Simulation summary

Calculations on an In atom (neighbours O at 2.08, 2.11, 2.21, 2.22 and 2.32 Å; nearest metal Zn at 3.19 Å; 2.2 Å from the defect) at an O vacancy (charge +2; the missing O was bonded to 3 In; nearest metals In at 2.2 Å, In at 2.2 Å, In at 2.7 Å, In at 3.4 Å and In at 3.6 Å) in amorphous phase of In-Ga-Zn-O with 3:1:1 cation stoichiometry with r²SCAN (remark: not checked against measurements; a learned potential made the glass; includes a lasting rearrangement of the glass; without the cell's charged background, about 0.2 eV higher per unit of positive charge; with the core hole its sign may differ) yield an In 1s binding energy shift without final-state effects, relative to the In average in the defect-free film of 0.44 eV and an initial-state ΔBE(In 1s) vs. the same atom without the defect of 0.36 eV.

With r²SCAN, we obtain for an In atom (bonded to 5 O; 2.72 Å from the defect) at interstitial H (charge -1; as a hydroxyl; nearest metals Zn at 2.1 Å, Zn at 2.3 Å, Ga at 2.3 Å, In at 2.7 Å and In at 3.0 Å) in amorphous phase of In-Ga-Zn-O with 2:1:1 cation stoichiometry (remark: not checked against measurements; a learned potential made the glass; it may ionize in a larger cell; metals trap two of the electrons, and in HSE06 such forms are almost never as stable as charge +1; without the cell's charged background, about 0.2 eV higher per unit of positive charge; with the core hole its sign may differ) an In 1s binding energy shift without final-state effects, relative to the In average in the defect-free film of -0.67 eV and an initial-state ΔBE(In 1s) vs. the same atom without the defect of -0.02 eV.

Calculations on an In atom (bonded to 6 O; 2.71 Å from the defect) at interstitial H (charge +1; as a hydroxyl; nearest metals Zn at 2.4 Å, Zn at 2.5 Å, Ga at 2.6 Å, In at 2.7 Å and In at 2.8 Å) in amorphous phase of In-Ga-Zn-O with 4:2:3 cation stoichiometry with r²SCAN (remark: not checked against measurements; a learned potential made the glass; without the cell's charged background, about 0.2 eV higher per unit of positive charge; with the core hole its sign may differ) yield an In 1s binding energy shift without final-state effects, relative to the In average in the defect-free film of -0.10 eV and an initial-state ΔBE(In 1s) vs. the same atom without the defect of 0.12 eV.

With r²SCAN, we obtain for an In atom (bonded to 5 O; 2.51 Å from the defect) at interstitial H (charge +1; as a hydroxyl; nearest metals In at 2.5 Å, In at 2.6 Å, In at 2.9 Å, In at 3.2 Å and Zn at 3.2 Å) in indium zinc oxide (amorphous, 1 In per 1 Zn) (remark: not checked against measurements; a learned potential made the glass; includes a lasting rearrangement of the glass; without the cell's charged background, about 0.2 eV higher per unit of positive charge; with the core hole its sign may differ) an In 1s binding energy shift without final-state effects, relative to the In average in the defect-free film of 0.42 eV and an initial-state ΔBE(In 1s) vs. the same atom without the defect of 0.13 eV.

With r²SCAN, we obtain for an In atom (bonded to 6 O; 3.25 Å from the defect) at interstitial H (charge -1; as H on metal; nearest metals In at 1.9 Å, In at 2.0 Å, In at 2.9 Å, In at 3.0 Å and In at 3.2 Å) in In2O3 with an amorphous structure (remark: not checked against measurements; a learned potential made the glass; usually not the lowest form at this charge; without the cell's charged background, about 0.2 eV higher per unit of positive charge; with the core hole its sign may differ) an In 1s binding energy shift without final-state effects, relative to the In average in the defect-free film of -0.10 eV and an initial-state ΔBE(In 1s) vs. the same atom without the defect of -0.11 eV.

With r²SCAN, we obtain for an In atom (with a share of the trapped electrons; neighbours O at 2.15, 2.15, 2.22 and 2.30 Å; nearest metal In at 2.98 Å; 1.91 Å from the defect) at an O vacancy (charge 0; the missing O was bonded to 4 In; nearest metals In at 1.7 Å, In at 1.9 Å, In at 2.4 Å, In at 2.7 Å and In at 3.5 Å) in amorphous In-Ga-Zn oxide (In:Ga:Zn = 4:1:1) (remark: not checked against measurements; a learned potential made the glass; with the core hole its sign may differ) an In 1s binding energy shift without final-state effects, relative to the In average in the defect-free film of 0.41 eV and an initial-state ΔBE(In 1s) vs. the same atom without the defect of 0.55 eV.

Calculations on an In atom (bonded to 6 O; to 5 O without the defect; 2.85 Å from the defect) at interstitial H (charge -1; as a hydroxyl; nearest metals Zn at 2.5 Å, Zn at 2.6 Å, Zn at 2.6 Å, In at 2.9 Å and In at 2.9 Å) in amorphous phase of In-Ga-Zn-O with 5:1:3 cation stoichiometry with r²SCAN (remark: not checked against measurements; a learned potential made the glass; metals trap two of the electrons, and in HSE06 such forms are almost never as stable as charge +1; includes a lasting rearrangement of the glass; without the cell's charged background, about 0.2 eV higher per unit of positive charge; with the core hole its sign may differ) yield an In 1s binding energy shift without final-state effects, relative to the In average in the defect-free film of -0.03 eV and an initial-state ΔBE(In 1s) vs. the same atom without the defect of 0.05 eV.

Calculations on an In atom (bonded to 5 O; 2.84 Å from the defect) at interstitial H (charge +1; as a hydroxyl; nearest metals Zn at 2.5 Å, Zn at 2.5 Å, In at 2.6 Å, In at 2.8 Å and In at 3.1 Å) in InGaZnO4 with an amorphous structure with r²SCAN (remark: not checked against measurements; a learned potential made the glass; includes a lasting rearrangement of the glass; without the cell's charged background, about 0.2 eV higher per unit of positive charge; with the core hole its sign may differ) yield an In 1s binding energy shift without final-state effects, relative to the In average in the defect-free film of 0.27 eV and an initial-state ΔBE(In 1s) vs. the same atom without the defect of 0.38 eV.

Calculations on an In atom (bonded to 5 O; 2.74 Å from the defect) at interstitial H (charge +1; as a hydroxyl; nearest metals In at 2.5 Å, Zn at 2.5 Å, In at 2.7 Å, In at 2.7 Å and Zn at 2.7 Å) in amorphous phase of In-Ga-Zn-O with 1:1:2 cation stoichiometry with r²SCAN (remark: not checked against measurements; a learned potential made the glass; without the cell's charged background, about 0.2 eV higher per unit of positive charge; with the core hole its sign may differ) yield an In 1s binding energy shift without final-state effects, relative to the In average in the defect-free film of -0.02 eV and an initial-state ΔBE(In 1s) vs. the same atom without the defect of 0.20 eV.

Calculations on an In atom (with a share of the trapped electrons; neighbours O at 2.14, 2.16, 2.21 and 2.21 Å; H at 2.37 Å; nearest metal In at 3.00 Å; 2.37 Å from the defect) at an O vacancy holding one H (charge -1; as H on metal; the missing O was bonded to 2 In and 2 Zn; nearest metals Zn at 1.9 Å, Zn at 2.0 Å, In at 2.2 Å, In at 2.4 Å and Zn at 3.3 Å) in amorphous In-Zn oxide (In:Zn = 1:2) with r²SCAN (remark: not checked against measurements; a learned potential made the glass; it may ionize in a larger cell; metals trap two of the electrons, and in HSE06 such forms are almost never as stable as charge +1; without the cell's charged background, about 0.2 eV higher per unit of positive charge; with the core hole its sign may differ) yield an In 1s binding energy shift without final-state effects, relative to the In average in the defect-free film of 0.41 eV and an initial-state ΔBE(In 1s) vs. the same atom without the defect of 0.71 eV.

With r²SCAN, we obtain for an In atom (bonded to 5 O; 3.86 Å from the defect) at an O vacancy holding one H (charge -1; as H on metal; the missing O was bonded to 1 In, 1 Ga and 1 Zn; nearest metals In at 2.0 Å, Zn at 2.1 Å, Ga at 2.6 Å, Ga at 3.2 Å and Zn at 3.5 Å) in amorphous phase of In-Ga-Zn-O with 1:2:1 cation stoichiometry (remark: not checked against measurements; a learned potential made the glass; metals trap two of the electrons, and in HSE06 such forms are almost never as stable as charge +1; includes a lasting rearrangement of the glass; without the cell's charged background, about 0.2 eV higher per unit of positive charge; with the core hole its sign may differ) an In 1s binding energy shift without final-state effects, relative to the In average in the defect-free film of 0.55 eV and an initial-state ΔBE(In 1s) vs. the same atom without the defect of 0.20 eV.

Calculations on an In atom (bonded to 5 O; to 6 O without the defect; 3.00 Å from the defect) at interstitial H (charge -1; as a hydroxyl; nearest metals Ga at 2.4 Å, Zn at 2.6 Å, In at 2.7 Å, Ga at 2.8 Å and In at 2.9 Å) in amorphous In-Ga-Zn oxide (In:Ga:Zn = 3:2:1) with r²SCAN (remark: not checked against measurements; a learned potential made the glass; it may ionize in a larger cell; metals trap two of the electrons, and in HSE06 such forms are almost never as stable as charge +1; without the cell's charged background, about 0.2 eV higher per unit of positive charge; with the core hole its sign may differ) yield an In 1s binding energy shift without final-state effects, relative to the In average in the defect-free film of 0.19 eV and an initial-state ΔBE(In 1s) vs. the same atom without the defect of 0.80 eV.

Calculations on an In atom (bonded to 6 O; 3.53 Å from the defect) at an O vacancy holding one H (charge -1; as H on metal; the missing O was bonded to 3 In and 1 Zn; nearest metals Zn at 1.7 Å, In at 2.1 Å, In at 2.4 Å, In at 2.5 Å and In at 3.5 Å) in amorphous In-Ga-Zn oxide (In:Ga:Zn = 3:1:2) with r²SCAN (remark: not checked against measurements; a learned potential made the glass; it may ionize in a larger cell; metals trap two of the electrons, and in HSE06 such forms are almost never as stable as charge +1; without the cell's charged background, about 0.2 eV higher per unit of positive charge; with the core hole its sign may differ) yield an In 1s binding energy shift without final-state effects, relative to the In average in the defect-free film of -0.16 eV and an initial-state ΔBE(In 1s) vs. the same atom without the defect of -0.32 eV.

With r²SCAN, we obtain for an In atom (bonded to 5 O; 2.59 Å from the defect) at interstitial H (charge +1; as a hydroxyl; nearest metals Zn at 2.1 Å, Zn at 2.4 Å, In at 2.6 Å, In at 2.7 Å and Zn at 2.7 Å) in indium zinc oxide (amorphous, 1 In per 3 Zn) (remark: not checked against measurements; a learned potential made the glass; includes a lasting rearrangement of the glass; without the cell's charged background, about 0.2 eV higher per unit of positive charge; with the core hole its sign may differ) an In 1s binding energy shift without final-state effects, relative to the In average in the defect-free film of -0.02 eV and an initial-state ΔBE(In 1s) vs. the same atom without the defect of 0.06 eV.

With r²SCAN, we obtain for an In atom (bonded to 6 O; 3.92 Å from the defect) at interstitial H (charge +1; as a hydroxyl; nearest metals Zn at 2.4 Å, Zn at 2.5 Å, In at 2.5 Å, Zn at 2.5 Å and Ga at 2.6 Å) in amorphous phase of In-Ga-Zn-O with 5:1:6 cation stoichiometry (remark: not checked against measurements; a learned potential made the glass; without the cell's charged background, about 0.2 eV higher per unit of positive charge; with the core hole its sign may differ) an In 1s binding energy shift without final-state effects, relative to the In average in the defect-free film of 0.25 eV and an initial-state ΔBE(In 1s) vs. the same atom without the defect of 0.02 eV.

Calculations on an In atom (bonded to 6 O; 3.95 Å from the defect) at interstitial H (charge -1; as H on metal; nearest metals In at 1.9 Å, In at 1.9 Å, In at 2.8 Å, In at 3.0 Å and In at 3.3 Å) in indium gallium oxide (amorphous, 2 In per 1 Ga) with r²SCAN (remark: not checked against measurements; a learned potential made the glass; usually not the lowest form at this charge; includes a lasting rearrangement of the glass; without the cell's charged background, about 0.2 eV higher per unit of positive charge; with the core hole its sign may differ) yield an In 1s binding energy shift without final-state effects, relative to the In average in the defect-free film of -0.13 eV and an initial-state ΔBE(In 1s) vs. the same atom without the defect of -0.02 eV.

With r²SCAN, we obtain for an In atom (bonded to 5 O and 1 H; to 6 O without the defect; 2.21 Å from the defect) at an O vacancy holding one H (charge -1; as H on metal; the missing O was bonded to 4 In; nearest metals In at 2.2 Å, In at 2.2 Å, In at 2.2 Å, In at 2.3 Å and In at 3.6 Å) in amorphous phase of In-Ga-Zn-O with 10:1:1 cation stoichiometry (remark: not checked against measurements; a learned potential made the glass; it may ionize in a larger cell; metals trap two of the electrons, and in HSE06 such forms are almost never as stable as charge +1; without the cell's charged background, about 0.2 eV higher per unit of positive charge; with the core hole its sign may differ) an In 1s binding energy shift without final-state effects, relative to the In average in the defect-free film of 0.14 eV and an initial-state ΔBE(In 1s) vs. the same atom without the defect of 0.28 eV.

Calculations on an In atom (bonded to 6 O; 3.51 Å from the defect) at an O vacancy (charge 0; the missing O was bonded to 1 In and 2 Ga; nearest metals In at 1.4 Å, Ga at 2.0 Å, Ga at 2.5 Å, Zn at 3.5 Å and Ga at 3.5 Å) in amorphous In-Ga-Zn oxide (In:Ga:Zn = 2:3:1) with r²SCAN (remark: not checked against measurements; a learned potential made the glass; with the core hole its sign may differ) yield an In 1s binding energy shift without final-state effects, relative to the In average in the defect-free film of -0.18 eV and an initial-state ΔBE(In 1s) vs. the same atom without the defect of -0.12 eV.

Calculations on an In atom (bonded to 5 O and 1 H; to 6 O without the defect; 2.00 Å from the defect) at an O vacancy holding two H (charge +2; as one H on metal and a hydroxyl; the missing O was bonded to 2 In and 1 Ga; nearest metals Ga at 1.9 Å, In at 2.1 Å, In at 2.2 Å, Ga at 3.2 Å and Ga at 3.2 Å) in amorphous phase of In-Ga-Zn-O with 1:3:2 cation stoichiometry with r²SCAN (remark: not checked against measurements; a learned potential made the glass; without the cell's charged background, about 0.2 eV higher per unit of positive charge; with the core hole its sign may differ) yield an In 1s binding energy shift without final-state effects, relative to the In average in the defect-free film of 0.87 eV and an initial-state ΔBE(In 1s) vs. the same atom without the defect of 0.67 eV.

Calculations on an In atom (bonded to 5 O and 1 H; to 6 O without the defect; 1.93 Å from the defect) at interstitial H (charge -1; as H on metal; nearest metals Zn at 1.9 Å, In at 1.9 Å, In at 2.1 Å, In at 3.2 Å and In at 3.3 Å) in amorphous phase of In-Ga-Zn-O with 2:2:1 cation stoichiometry with r²SCAN (remark: not checked against measurements; a learned potential made the glass; usually not the lowest form at this charge; without the cell's charged background, about 0.2 eV higher per unit of positive charge; with the core hole its sign may differ) yield an In 1s binding energy shift without final-state effects, relative to the In average in the defect-free film of -0.30 eV and an initial-state ΔBE(In 1s) vs. the same atom without the defect of -0.15 eV.

Calculations on an In atom (bonded to 6 O; 3.68 Å from the defect) at interstitial H (charge -1; as H on metal; nearest metals Zn at 1.6 Å, Zn at 1.7 Å, In at 2.9 Å, In at 3.1 Å and Zn at 3.3 Å) in amorphous phase of In-Ga-Zn-O with 2:1:3 cation stoichiometry with r²SCAN (remark: not checked against measurements; a learned potential made the glass; usually not the lowest form at this charge; without the cell's charged background, about 0.2 eV higher per unit of positive charge; with the core hole its sign may differ) yield an In 1s binding energy shift without final-state effects, relative to the In average in the defect-free film of 0.13 eV and an initial-state ΔBE(In 1s) vs. the same atom without the defect of 0.13 eV.

Calculations on an In atom (bonded to 5 O; 2.74 Å from the defect) at interstitial H (charge -1; as a hydroxyl; nearest metals Zn at 2.6 Å, In at 2.7 Å, In at 2.7 Å, Zn at 2.9 Å and In at 2.9 Å) in amorphous phase of In-Ga-Zn-O with 2:1:2 cation stoichiometry with r²SCAN (remark: not checked against measurements; a learned potential made the glass; it may ionize in a larger cell; metals trap two of the electrons, and in HSE06 such forms are almost never as stable as charge +1; without the cell's charged background, about 0.2 eV higher per unit of positive charge; with the core hole its sign may differ) yield an In 1s binding energy shift without final-state effects, relative to the In average in the defect-free film of 0.15 eV and an initial-state ΔBE(In 1s) vs. the same atom without the defect of 0.09 eV.

With r²SCAN, we obtain for an In atom (bonded to 5 O; 3.55 Å from the defect) at an O vacancy holding two H (charge 0; as two H on metals; the missing O was bonded to 3 In; nearest metals In at 2.0 Å, In at 2.3 Å, In at 2.8 Å, Zn at 3.5 Å and Zn at 3.6 Å) in amorphous In-Zn oxide (In:Zn = 1:5) (remark: not checked against measurements; a learned potential made the glass; with the core hole its sign may differ) an In 1s binding energy shift without final-state effects, relative to the In average in the defect-free film of -0.10 eV and an initial-state ΔBE(In 1s) vs. the same atom without the defect of 0.01 eV.